Relaxed structures from a DFT study of Al substituting for Si at the coincidence interface of Si-terminated CoSi2(111) with N-terminated WC-type TaN(0001)

They can include metastable forms and reference structures, such as a clean host or a free molecule. Learned potentials proposed many of the starting structures, and made any amorphous part.

A periodic cell (AlCo35N48Si69Ta36), relaxed in r2SCAN with the first 45 atoms held:
189
Lattice="9.3964 3.255 0 -7.5171 6.51 0 -0.7754 0.2275 25.0582" pbc="T T T"
Ta 1.243 6.477 20.294
Ta -1.62 7.061 20.345
Ta -4.402 7.584 20.32
Ta 0.317 9.251 20.282
Ta 0.34 1.654 20.4
Ta -2.516 2.176 20.389
Ta 5.021 3.206 20.403
Ta 2.19 3.766 20.399
Ta -0.641 4.386 20.411
Ta -3.502 4.877 20.402
Ta -6.312 5.417 20.385
Ta 4.037 5.917 20.4
N -1.221 1.073 21.616
N 5.325 4.849 21.649
N 1.466 8.096 21.562
N -2.223 3.815 21.657
N -5.101 4.271 21.656
N -0.349 6.086 21.668
N -5.903 7.038 21.727
N -1.121 8.677 21.718
N 3.455 2.626 21.77
N 0.604 3.313 21.799
N 2.375 5.402 21.755
N -3.159 6.54 21.75
Si 0.085 7.573 22.545
Si -4.241 7.507 22.83
Si 1.646 4.193 22.98
Si -0.588 0.895 23.198
Si -2.207 4.074 23.346
Si 5.314 4.475 23.313
Si 3.679 7.435 23.266
Co -2.213 6.383 23.612
Co -6.064 6.495 23.664
Co 6.92 2.899 23.793
Co 3.489 3.047 23.754
Co 1.75 6.306 23.801
Co -0.223 3.015 23.899
Co -4.011 3.235 24.411
Si -0.274 5.268 24.539
Si -4.089 5.486 24.519
Si 1.522 8.485 24.531
Si -2.158 1.924 24.7
Si 1.625 2.029 24.684
Si 3.479 5.184 24.723
Si -2.314 8.387 24.719
Si -5.258 6.029 0.986
Si -1.426 5.996 0.981
Si 2.293 6.011 1.027
Si 0.354 9.222 1.049
Si 0.43 2.738 1.11
Si 4.159 2.753 1.093
Si 5.985 5.88 1.447
Co -3.344 4.87 1.685
Co 0.405 4.919 1.777
Co 2.259 8.184 1.753
Co -1.472 1.607 1.892
Co 2.298 1.622 1.868
Co 4.086 4.871 1.933
Co -1.525 8.117 1.872
Si 0.408 0.542 2.635
Si -1.46 3.821 2.613
Si -3.388 7.008 2.639
Si 0.388 7.068 2.574
Si 4.104 7.107 2.585
Si 6.002 3.737 2.692
Si 2.217 3.782 2.665
Si -3.41 4.842 4.078
Si 0.335 4.84 4.112
Si 2.209 8.122 4.097
Si -1.571 1.56 4.193
Si 2.203 1.573 4.167
Si 4.053 4.805 4.206
Si -1.583 8.081 4.169
Co 0.321 7.016 4.85
Co 4.094 7.023 4.848
Co 0.313 0.504 4.941
Co -1.54 3.742 4.899
Co -3.461 6.985 4.942
Co 2.169 3.715 4.961
Co 5.917 3.725 4.969
Si -1.564 5.912 5.631
Si 2.196 5.939 5.575
Si 5.955 5.924 5.649
Si -5.347 5.909 5.696
Si 0.306 9.165 5.66
Si 0.293 2.64 5.769
Si 4.036 2.624 5.767
Si 0.226 6.998 7.126
Si 4.046 6.979 7.123
Si 0.241 0.468 7.241
Si -1.608 3.68 7.19
Si 2.126 3.658 7.224
Si 5.872 3.657 7.231
Si -3.555 6.968 7.247
Co 2.121 5.916 7.828
Co -1.652 5.88 7.926
Co -5.442 5.832 8.019
Co 5.925 5.849 7.952
Co 0.223 9.12 7.96
Co 0.265 2.616 8.189
Co 3.956 2.611 8.188
Si 0.254 4.858 8.497
Si 3.993 4.866 8.487
Si -3.53 4.756 8.641
Si -1.666 1.484 8.824
Si -1.636 7.98 8.794
Si 2.062 7.996 8.756
Si 2.112 1.401 8.917
Si 2.082 5.793 10.101
Si -1.631 5.64 10.183
Si 0.186 9.043 10.165
Si -5.568 5.555 10.322
Si 5.773 5.588 10.265
Si 0.218 2.12 10.419
Si 4.017 2.174 10.437
Co 0.352 4.33 10.619
Co 3.79 4.336 10.594
Co -3.582 4.547 10.832
Co 1.792 7.843 11.134
Co 7.659 4.517 11.205
Co -1.453 7.833 11.152
Co 2.075 1.077 11.265
Si -1.689 3.522 11.582
Si -3.413 6.6 11.635
Si 0.177 6.304 11.662
Al 3.788 6.414 11.932
Si 5.641 3.654 11.97
Si 2.224 3.827 12.236
Si -7.445 6.585 12.214
N -1.175 1.035 13.128
N 1.634 8.249 13.127
N -1.316 8.781 13.117
N -2.102 3.788 13.238
N 2.552 5.39 13.244
N -6.002 7.071 13.153
N 3.338 2.809 13.314
N 0.766 3.347 13.279
N -4.979 4.288 13.279
N 5.327 4.838 13.269
N -0.247 6.002 13.287
N -3.145 6.516 13.3
Ta 0.334 1.695 14.53
Ta -2.471 2.163 14.513
Ta -0.581 4.375 14.536
Ta -3.427 4.866 14.526
Ta -6.213 5.423 14.525
Ta 1.298 6.569 14.529
Ta -1.558 7.1 14.503
Ta -4.412 7.621 14.524
Ta 0.301 9.227 14.499
Ta 4.975 3.245 14.583
Ta 4.117 5.95 14.602
Ta 2.205 3.846 14.72
N -1.246 1.102 16.001
N -2.18 3.799 16.009
N -4.992 4.343 16.032
N -0.3 5.994 15.999
N -3.131 6.52 15.995
N -5.951 7.072 16.013
N 1.581 8.159 15.998
N -1.255 8.689 16.005
N 3.443 2.71 16.078
N 0.623 3.275 16.073
N 5.345 4.88 16.052
N 2.526 5.466 16.08
Ta -6.263 5.433 17.447
Ta 1.25 6.526 17.44
Ta -1.572 7.058 17.431
Ta -4.389 7.591 17.45
Ta 0.314 9.237 17.42
Ta 0.309 1.637 17.464
Ta -2.501 2.182 17.462
Ta 5.015 3.259 17.478
Ta 2.19 3.805 17.514
Ta -0.636 4.353 17.468
Ta -3.445 4.885 17.457
Ta 4.081 5.974 17.493
N 1.562 8.144 18.844
N -1.246 1.108 18.881
N 3.449 2.708 18.91
N 0.614 3.271 18.924
N -2.203 3.813 18.918
N -5.033 4.339 18.913
N 5.325 4.871 18.921
N 2.501 5.417 18.901
N -0.334 5.98 18.869
N -3.148 6.5 18.88
N -5.97 7.05 18.893
N -1.257 8.677 18.867

A periodic cell (AlCo35N48Si69Ta36), relaxed in r2SCAN with the first 45 atoms held:
189
Lattice="9.3964 3.255 0 -7.5171 6.51 0 -0.7754 0.2275 25.0582" pbc="T T T"
Ta 1.243 6.477 20.294
Ta -1.62 7.061 20.345
Ta -4.402 7.584 20.32
Ta 0.317 9.251 20.282
Ta 0.34 1.654 20.4
Ta -2.516 2.176 20.389
Ta 5.021 3.206 20.403
Ta 2.19 3.766 20.399
Ta -0.641 4.386 20.411
Ta -3.502 4.877 20.402
Ta -6.312 5.417 20.385
Ta 4.037 5.917 20.4
N -1.221 1.073 21.616
N 5.325 4.849 21.649
N 1.466 8.096 21.562
N -2.223 3.815 21.657
N -5.101 4.271 21.656
N -0.349 6.086 21.668
N -5.903 7.038 21.727
N -1.121 8.677 21.718
N 3.455 2.626 21.77
N 0.604 3.313 21.799
N 2.375 5.402 21.755
N -3.159 6.54 21.75
Si 0.085 7.573 22.545
Si -4.241 7.507 22.83
Si 1.646 4.193 22.98
Si -0.588 0.895 23.198
Si -2.207 4.074 23.346
Si 5.314 4.475 23.313
Si 3.679 7.435 23.266
Co -2.213 6.383 23.612
Co -6.064 6.495 23.664
Co 6.92 2.899 23.793
Co 3.489 3.047 23.754
Co 1.75 6.306 23.801
Co -0.223 3.015 23.899
Co -4.011 3.235 24.411
Si -0.274 5.268 24.539
Si -4.089 5.486 24.519
Si 1.522 8.485 24.531
Si -2.158 1.924 24.7
Si 1.625 2.029 24.684
Si 3.479 5.184 24.723
Si -2.314 8.387 24.719
Si -1.391 6.02 0.986
Si 2.335 6.039 1.034
Si -5.219 6.058 0.992
Si 0.404 9.245 1.049
Si 0.464 2.77 1.109
Si 4.199 2.781 1.095
Si 6.056 5.916 1.455
Co -3.301 4.903 1.695
Co 0.447 4.95 1.783
Co 2.317 8.213 1.767
Co -1.412 1.628 1.901
Co 2.341 1.663 1.867
Co 4.148 4.907 1.938
Co -1.469 8.154 1.872
Si -1.405 3.849 2.632
Si -3.329 7.054 2.624
Si 0.449 7.108 2.586
Si 4.166 7.135 2.629
Si 0.472 0.581 2.658
Si 2.276 3.828 2.661
Si 6.067 3.78 2.704
Si -3.318 4.904 4.086
Si 0.431 4.912 4.117
Si 2.328 8.196 4.116
Si -1.45 1.629 4.2
Si 2.303 1.662 4.168
Si 4.161 4.909 4.219
Si -1.461 8.172 4.174
Co -1.445 3.798 4.923
Co -3.354 7.066 4.908
Co 0.463 7.097 4.861
Co 4.206 7.113 4.915
Co 0.441 0.581 4.978
Co 2.273 3.816 4.96
Co 6.04 3.833 4.988
Si -1.429 6.007 5.551
Si 4.164 2.737 5.729
Si 2.319 6.01 5.674
Si 0.423 9.255 5.682
Si 0.426 2.727 5.779
Si -5.223 6.001 5.751
Si 6.056 5.995 5.751
Si 0.477 7.128 7.147
Si -1.436 3.751 7.197
Si 2.296 3.792 7.233
Si -3.385 7.143 7.184
Si 4.157 7.074 7.191
Si 0.417 0.579 7.275
Si 6.023 3.832 7.273
Co -1.424 6.043 7.785
Co 2.347 5.982 7.986
Co 0.408 9.257 7.981
Co 4.13 2.735 8.071
Co -5.252 5.969 8.145
Co 6.013 6.011 8.149
Co 0.417 2.73 8.221
Si -3.249 4.982 8.33
Si 0.416 4.984 8.481
Si -1.494 8.135 8.761
Si 2.218 8.092 8.827
Si -1.501 1.605 8.859
Si 2.311 1.619 8.931
Si 4.126 4.857 8.887
Si -1.518 5.853 10.059
Si 0.324 9.161 10.195
Si 2.231 5.813 10.272
Co -3.53 4.746 10.425
Si 5.959 5.716 10.402
Si -5.505 5.982 10.39
Si 0.426 2.296 10.488
Al 4.109 2.659 10.467
Co 0.321 4.497 10.591
Co -1.391 7.972 11.101
Co -1.542 1.413 11.198
Co 1.938 7.909 11.182
Co 4.054 4.976 11.5
Co 2.303 1.405 11.553
Si -1.73 3.754 11.567
Si -3.28 6.682 11.578
Si 4.126 7.2 11.642
Si 0.192 6.423 11.684
Si 5.996 3.63 11.987
Si 1.915 3.801 12.183
Si -7.468 6.613 12.268
N -1.278 8.748 13.116
N -1.208 1.055 13.167
N 3.226 2.715 13.188
N -2.144 3.814 13.243
N 5.294 4.776 13.164
N 2.478 5.265 13.21
N -6.062 7.078 13.2
N 1.607 8.249 13.16
N -5.027 4.317 13.288
N -0.283 6.006 13.277
N -3.151 6.474 13.266
N 0.659 3.303 13.361
Ta -2.514 2.159 14.502
Ta 4.938 3.21 14.535
Ta -3.455 4.862 14.53
Ta 4.064 5.911 14.521
Ta 1.282 6.538 14.511
Ta -1.584 7.079 14.509
Ta -4.438 7.589 14.512
Ta 0.283 9.216 14.525
Ta 0.291 1.675 14.593
Ta -0.626 4.368 14.558
Ta -6.254 5.413 14.566
Ta 2.174 3.788 14.695
N -1.281 1.093 16.017
N -2.207 3.787 16.012
N -5.022 4.315 16.015
N 5.305 4.864 16.007
N 2.508 5.437 16.046
N -0.318 5.983 16.002
N -3.15 6.503 15.994
N -5.973 7.058 16.032
N 1.558 8.14 16.005
N -1.279 8.679 15.999
N 3.428 2.684 16.055
N 0.6 3.263 16.089
Ta 1.238 6.511 17.434
Ta -1.587 7.049 17.431
Ta -4.403 7.58 17.449
Ta 0.294 9.226 17.427
Ta 0.291 1.629 17.481
Ta -2.526 2.171 17.456
Ta 4.997 3.249 17.46
Ta 2.178 3.793 17.505
Ta -0.654 4.344 17.475
Ta -3.464 4.872 17.457
Ta -6.278 5.418 17.454
Ta 4.063 5.96 17.467
N 1.551 8.134 18.844
N -1.261 1.104 18.883
N 3.443 2.704 18.904
N 0.607 3.268 18.927
N -2.215 3.807 18.918
N -5.042 4.328 18.91
N 5.313 4.865 18.913
N 2.494 5.41 18.894
N -0.341 5.976 18.87
N -3.156 6.494 18.88
N -5.977 7.043 18.897
N -1.268 8.674 18.865

A slab (AlCo35N48Si69Ta36), relaxed in r2SCAN with the first 45 atoms held:
189
Lattice="9.3964 3.255 0 -7.5171 6.51 0 0 0 36.38" pbc="T T F"
Ta 7.834 2.741 13.385
Ta 1.243 6.477 13.397
Ta -1.62 7.061 13.447
Ta -4.402 7.584 13.423
Ta 0.34 1.654 13.502
Ta 5.021 3.206 13.506
Ta 2.19 3.766 13.502
Ta -0.641 4.386 13.514
Ta -3.502 4.877 13.504
Ta 6.88 5.431 13.491
Ta 4.037 5.917 13.502
Ta 3.084 8.672 13.487
N -1.221 1.073 14.719
N 1.466 8.096 14.665
N -2.223 3.815 14.759
N 5.325 4.849 14.752
N -0.349 6.086 14.77
N -5.903 7.038 14.83
N 4.295 7.526 14.759
N -1.121 8.677 14.821
N 3.455 2.626 14.873
N 0.604 3.313 14.901
N 2.375 5.402 14.858
N -3.159 6.54 14.853
Si 0.085 7.573 15.648
Si -4.241 7.507 15.932
Si 1.646 4.193 16.083
Si -0.588 0.895 16.301
Si -2.207 4.074 16.448
Si 5.314 4.475 16.415
Si 3.679 7.435 16.369
Co -2.213 6.383 16.715
Co -6.064 6.495 16.767
Co 6.92 2.899 16.895
Co 3.489 3.047 16.857
Co 1.75 6.306 16.904
Co -0.223 3.015 17.001
Co 5.385 6.49 17.513
Si -0.274 5.268 17.642
Si -4.089 5.486 17.621
Si 1.522 8.485 17.634
Si -2.158 1.924 17.802
Si 5.203 1.877 17.822
Si 1.625 2.029 17.787
Si 3.479 5.184 17.825
Al 9.379 3.259 5.395
N 1.453 0.509 6.377
N 8.202 4.276 6.377
N 1.567 8.235 6.368
N 6.265 2.174 6.519
N 3.388 2.68 6.506
N 0.606 3.232 6.532
N -2.184 3.753 6.513
N 5.353 4.862 6.512
N 2.486 5.47 6.503
N -0.309 6.006 6.497
N -3.204 6.503 6.502
N 4.35 7.605 6.532
Ta 3.059 1.062 7.58
Ta 7.756 2.691 7.645
Ta 4.958 3.236 7.572
Ta 2.184 3.832 7.576
Ta -0.636 4.375 7.576
Ta -3.435 4.851 7.579
Ta 6.916 5.385 7.593
Ta 4.085 5.937 7.579
Ta 1.246 6.561 7.567
Ta -1.624 7.033 7.562
Ta 0.305 1.683 7.661
Ta 3.157 8.639 7.653
N 1.553 0.542 9.128
N 6.233 2.164 9.145
N 3.432 2.71 9.145
N 8.121 4.35 9.129
N 2.492 5.412 9.142
N -0.335 5.955 9.135
N -3.151 6.502 9.139
N 1.548 8.125 9.113
N 0.611 3.263 9.164
N -2.215 3.796 9.153
N 5.307 4.881 9.152
N 4.374 7.581 9.161
Ta 3.116 1.079 10.549
Ta 7.814 2.714 10.541
Ta 1.235 6.498 10.535
Ta -1.587 7.045 10.549
Ta 0.297 1.63 10.574
Ta 4.995 3.252 10.567
Ta 2.179 3.791 10.57
Ta -0.648 4.337 10.575
Ta -3.466 4.873 10.575
Ta 6.87 5.429 10.572
Ta 4.056 5.957 10.576
Ta 3.115 8.673 10.562
N 1.541 0.534 12
N -1.256 1.106 11.989
N 6.248 2.164 11.976
N 3.438 2.707 12.004
N 0.612 3.268 12.023
N -2.214 3.806 12.027
N 5.313 4.867 12.022
N 2.49 5.402 11.994
N -0.34 5.972 11.977
N -3.159 6.495 11.99
N 4.35 7.582 12.02
N 1.55 8.129 11.952
Si 3.427 3.011 19.248
Si 7.141 2.967 19.211
Si -6 6.288 19.152
Si -2.169 6.251 19.15
Si 1.556 6.268 19.192
Si -0.307 3.006 19.266
Si 5.268 6.146 19.615
Co -4.087 5.131 19.864
Co 1.533 8.435 19.93
Co 1.573 1.895 20.029
Co 5.274 1.87 20.041
Co -0.327 5.185 19.957
Co 3.371 5.133 20.099
Co 7.203 5.128 20.053
Si -0.304 0.811 20.784
Si -2.18 4.09 20.784
Si 1.502 4.059 20.82
Si -4.102 7.284 20.792
Si -0.331 7.335 20.78
Si 3.38 7.358 20.787
Si 5.295 4.007 20.854
Si 1.545 1.892 22.332
Si 5.298 1.88 22.347
Si -4.097 5.145 22.259
Si -0.337 5.159 22.3
Si 1.538 8.41 22.282
Si 3.406 5.139 22.381
Si 7.174 5.141 22.355
Co -0.341 0.802 23.067
Co -2.224 4.072 23.069
Co 1.523 4.061 23.113
Co 5.291 4.053 23.128
Co -4.099 7.291 23.081
Co -0.324 7.32 23.078
Co 3.421 7.333 23.076
Si -0.354 2.972 23.838
Si 7.184 2.971 23.846
Si -5.986 6.234 23.835
Si -2.209 6.231 23.843
Si 3.406 2.957 23.862
Si 1.545 6.237 23.857
Si 5.297 6.238 23.851
Si -0.342 0.802 25.364
Si -2.22 4.063 25.379
Si 1.54 4.064 25.41
Si 5.291 4.051 25.42
Si -4.091 7.311 25.386
Si -0.336 7.307 25.384
Si 3.426 7.31 25.389
Co -0.346 2.97 26.134
Co 7.183 2.963 26.143
Co -5.975 6.231 26.131
Co 3.409 2.961 26.174
Co -2.214 6.228 26.153
Co 1.543 6.237 26.168
Co 5.309 6.224 26.166
Si 1.524 1.88 26.922
Si 5.3 1.888 26.934
Si -4.1 5.141 26.919
Si -0.333 5.137 26.928
Si 3.42 5.139 26.924
Si 7.188 5.13 26.917
Si 1.549 8.406 26.922
Si -0.34 2.988 28.426
Si 7.165 2.959 28.432
Si -5.963 6.219 28.424
Si 3.373 2.946 28.474
Si -2.217 6.226 28.452
Si 5.34 6.195 28.472
Si 1.545 6.274 28.471
Co 1.486 1.855 29.197
Co 5.286 1.883 29.222
Co -4.091 5.127 29.205
Co 3.42 5.137 29.2
Co 7.227 5.108 29.192
Co -0.331 5.152 29.217
Co 1.547 8.452 29.199
Si -2.215 4.061 29.834
Si 1.554 4.068 29.828
Si 5.28 4.057 29.828
Si -4.095 7.303 29.84
Si -0.343 7.307 29.845
Si 3.429 7.287 29.824

A slab (AlCo35N48Si69Ta36), relaxed in r2SCAN with the first 45 atoms held:
189
Lattice="9.3964 3.255 0 -7.5171 6.51 0 0 0 36.38" pbc="T T F"
Ta 7.834 2.741 13.385
Ta 1.243 6.477 13.397
Ta -1.62 7.061 13.447
Ta -4.402 7.584 13.423
Ta 0.34 1.654 13.502
Ta 5.021 3.206 13.506
Ta 2.19 3.766 13.502
Ta -0.641 4.386 13.514
Ta -3.502 4.877 13.504
Ta 6.88 5.431 13.491
Ta 4.037 5.917 13.502
Ta 3.084 8.672 13.487
N -1.221 1.073 14.719
N 1.466 8.096 14.665
N -2.223 3.815 14.759
N 5.325 4.849 14.752
N -0.349 6.086 14.77
N -5.903 7.038 14.83
N 4.295 7.526 14.759
N -1.121 8.677 14.821
N 3.455 2.626 14.873
N 0.604 3.313 14.901
N 2.375 5.402 14.858
N -3.159 6.54 14.853
Si 0.085 7.573 15.648
Si -4.241 7.507 15.932
Si 1.646 4.193 16.083
Si -0.588 0.895 16.301
Si -2.207 4.074 16.448
Si 5.314 4.475 16.415
Si 3.679 7.435 16.369
Co -2.213 6.383 16.715
Co -6.064 6.495 16.767
Co 6.92 2.899 16.895
Co 3.489 3.047 16.857
Co 1.75 6.306 16.904
Co -0.223 3.015 17.001
Co 5.385 6.49 17.513
Si -0.274 5.268 17.642
Si -4.089 5.486 17.621
Si 1.522 8.485 17.634
Si -2.158 1.924 17.802
Si 5.203 1.877 17.822
Si 1.625 2.029 17.787
Si 3.479 5.184 17.825
N 1.541 0.548 6.513
N 6.242 2.172 6.504
N 3.427 2.716 6.516
N 0.608 3.262 6.521
N -2.212 3.803 6.524
N 8.123 4.349 6.513
N 5.307 4.887 6.523
N 2.491 5.427 6.514
N -0.334 5.97 6.507
N -3.156 6.511 6.512
N 4.363 7.598 6.519
N 1.545 8.142 6.5
Ta 3.111 1.079 7.578
Ta 0.294 1.626 7.587
Ta 7.811 2.71 7.565
Ta 4.994 3.249 7.584
Ta 2.177 3.793 7.588
Ta -0.644 4.336 7.591
Ta -3.465 4.875 7.593
Ta 6.874 5.423 7.594
Ta 4.057 5.961 7.593
Ta 1.237 6.503 7.567
Ta -1.587 7.045 7.571
Ta 3.113 8.675 7.578
N 1.546 0.539 9.144
N 6.243 2.166 9.133
N 3.428 2.708 9.148
N 8.127 4.347 9.145
N 2.493 5.414 9.146
N -0.334 5.957 9.137
N -3.154 6.5 9.143
N 1.55 8.132 9.128
N 0.609 3.253 9.155
N -2.212 3.794 9.158
N 5.308 4.878 9.156
N 4.368 7.585 9.152
Ta 7.814 2.714 10.536
Ta 1.236 6.502 10.54
Ta -1.587 7.046 10.549
Ta 3.112 1.078 10.553
Ta 0.297 1.63 10.57
Ta 4.996 3.251 10.568
Ta 2.177 3.79 10.571
Ta -0.648 4.337 10.576
Ta -3.468 4.873 10.576
Ta 6.873 5.427 10.578
Ta 4.056 5.958 10.578
Ta 3.114 8.674 10.558
N 1.539 0.534 12.001
N -1.255 1.105 11.991
N 6.249 2.165 11.977
N 3.439 2.707 12.006
N 0.612 3.267 12.024
N -2.214 3.808 12.03
N 5.311 4.867 12.024
N 2.49 5.401 11.996
N -0.342 5.971 11.979
N -3.158 6.495 11.992
N 4.349 7.582 12.02
N 1.55 8.13 11.952
Si -2.166 6.251 19.149
Si 3.43 3.01 19.248
Si 7.146 2.968 19.21
Si -5.998 6.288 19.151
Si 1.561 6.269 19.192
Si -0.302 3.006 19.265
Si 5.28 6.145 19.614
Co -4.083 5.129 19.86
Co 1.536 8.438 19.932
Co 1.576 1.894 20.03
Co 5.28 1.871 20.039
Co -0.322 5.187 19.955
Co 3.379 5.134 20.094
Co 7.214 5.126 20.056
Si -0.297 0.811 20.794
Si 5.304 4.007 20.849
Si -2.173 4.092 20.78
Si 1.508 4.06 20.814
Si -4.096 7.283 20.789
Si -0.326 7.336 20.78
Si 3.387 7.359 20.78
Si 1.553 1.892 22.335
Si 5.306 1.88 22.345
Si -4.091 5.145 22.255
Si -0.328 5.162 22.299
Si 1.547 8.413 22.286
Si 3.418 5.136 22.375
Si 7.189 5.144 22.358
Co -0.329 0.804 23.083
Co -2.216 4.078 23.061
Co 1.533 4.06 23.102
Co 5.307 4.053 23.119
Co -4.091 7.289 23.074
Co -0.316 7.323 23.079
Co 3.428 7.329 23.064
Si -0.344 2.978 23.843
Si 3.418 2.956 23.847
Si -5.975 6.23 23.84
Si -2.203 6.237 23.837
Si 1.552 6.233 23.846
Si 5.307 6.239 23.835
Si 7.197 2.973 23.856
Si -0.321 0.806 25.396
Si 1.548 4.049 25.407
Si -2.226 4.075 25.372
Si 5.336 4.064 25.407
Si -4.091 7.317 25.391
Si -0.322 7.314 25.389
Si 3.428 7.29 25.375
Co -0.38 2.999 26.136
Co 3.478 2.997 26.14
Co -5.963 6.17 26.133
Co -2.204 6.234 26.142
Co 1.551 6.223 26.15
Co 5.312 6.229 26.144
Co 7.201 2.966 26.16
Si 5.317 1.885 26.939
Si -4.079 5.141 26.925
Si -0.329 5.143 26.933
Si 3.432 5.143 26.934
Si 7.189 5.137 26.934
Si 1.557 8.388 26.938
Al 1.551 1.884 26.968
Si -2.202 6.229 28.448
Si -0.329 2.97 28.461
Si 3.431 2.972 28.463
Si 7.192 2.967 28.459
Si -5.964 6.226 28.461
Si 1.552 6.227 28.453
Si 5.311 6.226 28.451
Co 5.313 1.88 29.227
Co -4.075 5.14 29.212
Co -0.324 5.143 29.221
Co 3.432 5.147 29.223
Co 7.184 5.134 29.221
Co 1.553 8.394 29.226
Co 1.551 1.884 29.345
Si -0.338 0.795 29.893
Si -2.202 4.053 29.864
Si 1.554 4.066 29.891
Si 5.307 4.052 29.871
Si -4.077 7.303 29.89
Si -0.326 7.309 29.881
Si 3.436 7.314 29.867

A slab (AlCo35N48Si69Ta36), relaxed in r2SCAN with the first 45 atoms held:
189
Lattice="9.3964 3.255 0 -7.5171 6.51 0 0 0 36.38" pbc="T T F"
Ta 7.834 2.741 13.385
Ta 1.243 6.477 13.397
Ta -1.62 7.061 13.447
Ta -4.402 7.584 13.423
Ta 0.34 1.654 13.502
Ta 5.021 3.206 13.506
Ta 2.19 3.766 13.502
Ta -0.641 4.386 13.514
Ta -3.502 4.877 13.504
Ta 6.88 5.431 13.491
Ta 4.037 5.917 13.502
Ta 3.084 8.672 13.487
N -1.221 1.073 14.719
N 1.466 8.096 14.665
N -2.223 3.815 14.759
N 5.325 4.849 14.752
N -0.349 6.086 14.77
N -5.903 7.038 14.83
N 4.295 7.526 14.759
N -1.121 8.677 14.821
N 3.455 2.626 14.873
N 0.604 3.313 14.901
N 2.375 5.402 14.858
N -3.159 6.54 14.853
Si 0.085 7.573 15.648
Si -4.241 7.507 15.932
Si 1.646 4.193 16.083
Si -0.588 0.895 16.301
Si -2.207 4.074 16.448
Si 5.314 4.475 16.415
Si 3.679 7.435 16.369
Co -2.213 6.383 16.715
Co -6.064 6.495 16.767
Co 6.92 2.899 16.895
Co 3.489 3.047 16.857
Co 1.75 6.306 16.904
Co -0.223 3.015 17.001
Co 5.385 6.49 17.513
Si -0.274 5.268 17.642
Si -4.089 5.486 17.621
Si 1.522 8.485 17.634
Si -2.158 1.924 17.802
Si 5.203 1.877 17.822
Si 1.625 2.029 17.787
Si 3.479 5.184 17.825
N 1.542 0.547 6.513
N 6.242 2.172 6.504
N 3.427 2.716 6.516
N 0.609 3.262 6.521
N -2.211 3.803 6.524
N 8.124 4.349 6.513
N 5.307 4.886 6.523
N 2.492 5.427 6.514
N -0.333 5.969 6.507
N -3.156 6.51 6.512
N 4.364 7.598 6.52
N 1.545 8.142 6.5
Ta 3.112 1.078 7.578
Ta 0.295 1.626 7.587
Ta 7.812 2.709 7.564
Ta 4.995 3.249 7.584
Ta 2.177 3.792 7.588
Ta -0.644 4.336 7.591
Ta -3.465 4.875 7.592
Ta 6.874 5.423 7.594
Ta 4.058 5.961 7.593
Ta 1.237 6.503 7.567
Ta -1.587 7.045 7.571
Ta 3.113 8.674 7.578
N 1.546 0.539 9.144
N 6.243 2.166 9.133
N 3.429 2.708 9.148
N 8.127 4.347 9.144
N 2.493 5.413 9.145
N -0.334 5.957 9.137
N -3.154 6.499 9.143
N 1.551 8.132 9.128
N 0.609 3.253 9.155
N -2.212 3.794 9.157
N 5.308 4.878 9.156
N 4.368 7.585 9.152
Ta 7.815 2.714 10.536
Ta 1.236 6.502 10.54
Ta -1.587 7.046 10.549
Ta 3.113 1.078 10.553
Ta 0.297 1.63 10.57
Ta 4.996 3.251 10.568
Ta 2.177 3.79 10.571
Ta -0.647 4.336 10.576
Ta -3.468 4.873 10.576
Ta 6.873 5.427 10.578
Ta 4.056 5.958 10.577
Ta 3.114 8.673 10.558
N 1.54 0.534 12.001
N -1.255 1.105 11.991
N 6.249 2.165 11.976
N 3.439 2.707 12.006
N 0.612 3.267 12.024
N -2.214 3.808 12.03
N 5.311 4.867 12.024
N 2.49 5.401 11.996
N -0.342 5.971 11.979
N -3.158 6.495 11.992
N 4.35 7.582 12.02
N 1.55 8.13 11.952
Si -2.169 6.253 19.149
Si 3.426 3.012 19.248
Si 7.142 2.97 19.21
Si -6.001 6.29 19.151
Si 1.557 6.272 19.191
Si -0.306 3.007 19.265
Si 5.274 6.148 19.615
Co -4.086 5.132 19.864
Co 1.533 8.44 19.933
Co 1.571 1.896 20.031
Co 5.275 1.873 20.04
Co -0.325 5.188 19.956
Co 3.373 5.136 20.096
Co 7.208 5.128 20.056
Si -0.302 0.814 20.797
Si -2.177 4.093 20.783
Si 1.504 4.061 20.816
Si -4.101 7.286 20.791
Si -0.33 7.338 20.779
Si 3.382 7.362 20.783
Si 5.298 4.01 20.851
Si 1.545 1.894 22.335
Si 5.299 1.885 22.346
Si -4.094 5.148 22.259
Si -0.335 5.165 22.299
Si 1.539 8.417 22.285
Si 3.409 5.144 22.377
Si 7.179 5.144 22.358
Co -0.337 0.807 23.088
Co -2.22 4.077 23.067
Co 1.525 4.065 23.106
Co 5.294 4.059 23.123
Co -4.097 7.294 23.078
Co -0.324 7.326 23.076
Co 3.423 7.338 23.069
Si -0.351 2.979 23.844
Si 3.408 2.961 23.849
Si -5.98 6.236 23.843
Si -2.208 6.237 23.835
Si 1.546 6.242 23.842
Si 5.299 6.244 23.836
Si 7.183 2.975 23.852
Si -0.34 0.806 25.394
Si -2.217 4.063 25.382
Si 1.541 4.059 25.402
Si 5.3 4.058 25.413
Si -4.095 7.316 25.388
Si -0.332 7.316 25.386
Si 3.419 7.319 25.381
Co -0.339 2.977 26.144
Co -5.975 6.231 26.142
Co -2.213 6.232 26.139
Co 1.545 6.23 26.144
Co 5.299 6.233 26.143
Co 3.419 2.972 26.152
Co 7.181 2.971 26.152
Si 1.535 1.884 26.931
Si 5.302 1.888 26.935
Si -4.095 5.148 26.919
Si -0.337 5.142 26.928
Si 3.421 5.143 26.928
Si 7.186 5.141 26.921
Si 1.545 8.403 26.927
Si 3.428 2.985 28.446
Si -2.217 6.231 28.445
Si 1.547 6.215 28.442
Si 5.283 6.233 28.444
Si -0.339 2.978 28.462
Si 7.176 2.973 28.467
Si -5.977 6.23 28.462
Co 1.574 1.908 29.204
Co 5.282 1.881 29.221
Co -4.083 5.133 29.203
Co 3.422 5.143 29.223
Co -0.334 5.163 29.214
Co 7.142 5.165 29.194
Co 1.542 8.356 29.201
Si 5.306 4.049 29.877
Si -2.2 4.06 29.862
Si 1.532 4.057 29.877
Si -4.107 7.297 29.871
Si -0.345 7.328 29.873
Si 3.427 7.321 29.872
Al -0.34 0.801 30.022
